Computed values

orthorhombic ordered ZnS0.5Se0.5 (space group Pmm2) was studied in HSE06, where its calculated widest gap in the density of states around E_F equals 2.772 eV and its calculated energy separation between the highest filled and lowest empty states equals 2.772 eV. Within HSE06@PBE, a neutral selenium vacancy (V(Se)) in α-Bi2SeO5 (32-atom host supercell) is found to have a calculated energy separation between the highest filled and lowest empty states of 1.948 eV. Within PBEsol, a neutral Cu vacancy (site 2 of 2) in Cu3SiTe4 (space group I-42m) (32-atom cell, from the pure elements) is found to have an E_form of 0.54 eV. Within r²SCAN, the (100) surface plane of tetragonal InV2 (space group I4/mmm) (6.3 Å slab) is found to have a surface energy per unit area of 2.20 J/m². Within PBEsol, a germanium substitutional on bismuth (Ge(Bi)) in tetragonal BiGaNi5 (space group P4/mmm) (sublattice concentration 1/4) is found to have a substitutional energy of -0.53 eV. The (010) surface plane of monoclinic Sn2SrRb2Se4 (space group C2/m) (8.4 Å slab) was studied in r2SCAN+D3(BJ)-ATM, where its E_vac − E_CBM equals 2.63 eV. orthorhombic Co5RhMo2 (space group Amm2) was studied in HSEsol (remark: doubtful: the average over energy may be far from the value at the Fermi level itself, and can even change the other way), where its density of states within about 0.4 eV of the Fermi energy equals 0.538 states/eV per atom and its spin polarization near the Fermi level equals 8.25 %. CuMn2InSe4 (space group I-42m) was studied in HSE06, where its calculated widest gap in the density of states around E_F equals 1.969 eV, its calculated energy separation between the highest filled and lowest empty states equals 1.969 eV and its maximum spin magnetic moment on a single atom equals 4.386 μB. A beryllium substitutional on copper (Be(Cu)) in 3R-CuLaO2 (25% Be doping) was studied in r²SCAN (remark: doubtful: the moment doesn't fit the electron count, so bands are partly filled on this k-mesh), where its total spin magnetic moment of the cell equals 0.852 μB and its maximum spin magnetic moment on a single atom equals 0.025 μB. A neutral vanadium vacancy (Vac(V)) (6-fold site) in monoclinic GaV5Ge2 (space group C2/c) (32-atom host supercell) was studied in HISS, where its density of states within about 0.4 eV of the Fermi energy equals 0.497 states/eV per atom. Within optB88-vdW, neutral antisite titanium on the tantalum sublattice (Ti(Ta)) in rhombohedral CuCo3TaTi (space group R3m) (24-atom host supercell) is found to have a density of states within about 0.4 eV of the Fermi energy of 1.380 states/eV per atom. The (100) surface of Cs2ZnSnTe4 (space group I-42m) (13.5 Å film) was studied in PBEsol, where its E_vac − E_CBM equals 4.00 eV. monoclinic Mo2NbSSe5 (space group Cm) was studied in rev-vdW-DF2, where its calculated band gap equals 0.00 eV. A neutral titanium vacancy (V(Ti)) in tetragonal Ti2LaKO6 (space group P4/mmm) (40-atom host supercell, chemical potentials taken from the elemental phases) was studied in r²SCAN, where its E_form equals 15.80 eV. Within SevenNet-l3i5 (machine-learned potential), TaMnFe2Co4As4 (space group Pm) is found to have an average volume per atom of 12.8 Å³/atom. Within PBEsol+D3(BJ), a neutral lithium vacancy (V(Li)) in trigonal LiNaSiH6 (space group P312) (72-atom host supercell, chemical potentials taken from the elemental phases) (remark: doubtful: it includes the strain energy of another functional's geometry) is found to have an E_form of 3.48 eV. A silver substitutional on iridium (Ag(Ir)) in orthorhombic PtIrCaSi2 (space group Cmme) (sublattice concentration 1/6) was studied in MS1, where its density of states within about 0.4 eV of the Fermi energy equals 0.353 states/eV per atom. Within r2SCAN50, a lead substitutional on cadmium (Pb(Cd)) in tetragonal CdCu2GeTe4 (space group I-42m) (sublattice concentration 1/5) is found to have a calculated widest gap in the density of states around E_F of 3.167 eV and a calculated energy separation between the highest filled and lowest empty states of 3.167 eV. monoclinic Ga2Si2O7 (space group C2/m) was studied in PBEsol, where its average electron effective mass equals 0.37 mₑ. Zn substituting for In in Ba9In4N (space group P-1) (1 in 8) was studied in HISS, where its density of states within about 0.4 eV of the Fermi energy equals 0.820 states/eV per atom. The (110) surface plane of tetragonal Pt5MoV4 (space group P4/mmm) (7.6 Å slab) was studied in HSE06, where its work function φ equals 4.83 eV. Within PBEsol, the (10-10) surface plane of hexagonal Pd6Ca2Ge3 (space group P-62m) (6.3 Å slab) is found to have a surface energy per unit area of 1.09 J/m². Within r²SCAN, a neutral germanium vacancy (V(Ge)) in trigonal Ag4Sc3Ge2 (space group P31m) (27-atom host supercell) is found to have an average outward breathing displacement of the defect's nearest neighbours of -0.044 Å and a maximum atomic displacement in the host lattice of 0.289 Å. rock-salt SnTe (space group Fm-3m) was studied in LDA+U, where its calculated energy separation between the highest filled and lowest empty states equals 0.015 eV.